Task: estimate the r2SCAN on r2SCAN+rVV10 geometries result for one N2 molecule in Si22C22O33H66 model of organosilicate glass (SiCOH) with a methyl-to-silicon ratio of 1 (in the limiting constriction of one cell, whose centre lies 1.54 Å from the nearest atom of the undistorted network, shortest contact 2.46 Å for N···H) (remark: not checked against measurements; the glass is a bond-switching model; the gas only turns or shifts at the saddle; the top is approximate, as no saddle converged).
Answer: permeation barrier (highest point on the lowest-barrier path through the glass, relative to the free gas) 0.67 eV and ETS − E_min for diffusion (TS: highest point of the easiest path through the glass, min: lowest-energy site) 0.63 eV

Task: estimate the r2SCAN+rVV10 result for yttrium-doped wurtzite GaN (16.7% of cation sites) ((0001) film, biaxial strain ε = -3%, one Ga40Y8N48 quasirandom cell, no domain walls) (remark: not checked against measurements).
Answer: 33 component of the piezoelectric stress tensor e 0.68 C m⁻², 31 component of the piezoelectric stress tensor e -0.74 C m⁻², 15 component of the piezoelectric stress tensor e -0.59 C m⁻² and clamped-film piezoelectric coefficient e31,f -0.99 C m⁻²

Q: What does r²SCAN give for a Ga atom (neighbours O at 1.82, 1.82, 1.84 and 1.85 Å; nearest metal In at 2.79 Å) in a-InGaZnO4 (low density, 4.75 g/cc) (quenched structure 2, no defects) (remark: not checked against measurements; a learned potential made the glass)?
A: The Ga 1s XPS binding energy shift (initial-state approximation) referenced to the mean of all Ga sites in the defect-free film is -0.54 eV.

Task: estimate the r2SCAN+rVV10 on rev-vdW-DF2 geometries result for an ordered monolayer of the phosphonic acid C12H27O3P (R-PO(OH)2 → RPO3H* + ½ H2, R = dodecyl) on bare W(110) (4.72 molecules per nm², 1 per cell) (remark: this kind of calculation missed its lab check; such changes were mostly too negative).
Answer: ΔΦ -3.23 eV